DFT results

Compound, Space group, Theory, CBM effective mass [m_e]
KIn2TaCl8, P-1, r²SCAN+rVV10, 4.40
AgBi2CuSe4, Pmn21, r²SCAN+rVV10, 0.69
C20H13N3OS, P-1, r²SCAN+rVV10, 7.50
CsSnH, P2_1/m, r²SCAN+rVV10, 0.22
CaBi(BF4)F6, P2_1/c, r2SCAN, 1.80
Ag2HfTeO6, Fm-3m, r2SCAN, 0.33
RbTbGeBr6, P312, r²SCAN+rVV10, 1.50
Ca3Y2UAs6, C2/m, r²SCAN+rVV10, 16.00
SrPuO2Cl, P2_1/m, r2SCAN, 5.40
NaCmTe2, R-3m, r²SCAN+rVV10, 0.54
BaZnTi2O6, C2/c, r2SCAN, 4.50
ordered Cs1.5Li0.5CoBr4, P-3m1, r²SCAN+U+rVV10, 22.00
EuZnIO6, P312, r2SCAN, 7.70
RbLaSiSe4, P21, r²SCAN+rVV10, 1.30
Pb3VBr8, R-3m, r²SCAN+U+rVV10, 0.75
C4H8CdO6, P2_1/c, r²SCAN+rVV10, 0.94
CuPdTeO6, C2/c, r2SCAN, 2.90
RbKPbS2, C2/m, r²SCAN+rVV10, 0.59
C24H24MnN6O10, P-1, r²SCAN+rVV10, 3.10
Cs3Pb2CuF9, C2/m, r2SCAN, 5.50
Ca2AuP, P21/m, r2SCAN, 0.32
Al2GeSe, I-42d, r2SCAN, 0.41
CuInAl4Se8, C2, r2SCAN, 0.25
CsGaO2, Cmce, r2SCAN, 0.38
NdV2O6(IO3), Pbcm, r2SCAN, 5.00
C12H9BrN4O, P-1, r²SCAN+rVV10, 6.00
Li2HgCl4, P-42m, r²SCAN+rVV10, 0.45
RbCoInCl6, C2, r²SCAN+U+rVV10, 7.80
BaCu2SiS4, I222, r2SCAN, 0.46
Sr2Cr2O7, C2/m, r²SCAN+U, 6.20
ZnNiGeO4, P4122, r²SCAN+U, 0.30
Cs3Ca2PbF9, P-3m1, r2SCAN, 1.20